r2SCAN meta-GGA run on Tl2AgF6 in P42/mnm finished: colour CIELAB (L*) = 39, colour CIELAB (a*) = -25, colour CIELAB (b*) = 23, colour CIELAB (C*) = 34
HSE06 hybrid DFT run on La2Bi7O14 in P1 finished: computed least direct gap = 1.34 eV, computed band gap with spin-orbit coupling = 1.17 eV
r²SCAN+rVV10 run on C8H18N2S in P-1, #2 finished: mean electron mass = 9.00 electron masses
r2SCAN meta-GGA run on Sc2ZrRu5Si2 in P4/mbm, #127 finished: colour CIELAB (L*) = 76, colour CIELAB (a*) = -1, colour CIELAB (b*) = -2, colour CIELAB (C*) = 2
r²SCAN+rVV10 run on C13H11N3O2 in Cc, #9 finished: energy of formation = 0.0 eV per atom
r2SCAN meta-GGA run on ordered Hf2.5Zr0.5Ru2 in P4/mmm, #123 finished: energy of formation = -0.7 eV per atom
r²SCAN shifted to the HSE06 gap run on LaCuSnSe2S in Cmcm finished: computed onset above band gap = 0.28 eV, onset of direct absorption at 10 per μm = 2.57 eV, direct absorption at 589 nm = 1.3 per μm, efficiency of an ideal solar cell 0.5 μm thick by direct absorption = 18.7 %
r2SCAN meta-GGA run on Y3RhAg in C2/m finished: interband ε2 (3 eV) = 10, interband ε2 (5 eV) = 6.0
r²SCAN+rVV10 run on Sr3PbCl8 in I4/mmm finished: electron mass (in the ab plane) = 0.76 m_e, electron mass (along c) = 8.6 m_e
r²SCAN+rVV10 run on Ta2CSe2 in R-3m, #166 finished: field gradient Vzz (Se) = -5.64 ×10²¹ V/m², field gradient's asymmetry (Se) = 0.00
r2SCAN meta-GGA run on Li4Ba3Sn8 in C2/m, #12 finished: states at Fermi level with spin-orbit coupling = 0.14 per eV per atom
r2SCAN meta-GGA run on Sc6Rh5Si in Cmmm finished: interband ε2 (0.5 eV) = 98, interband ε2 (0.75 eV) = 68, interband ε2 (1 eV) = 44, interband ε2 (1.25 eV) = 26, interband ε2 (1.5 eV) = 15, interband ε2 (2 eV) = 8.0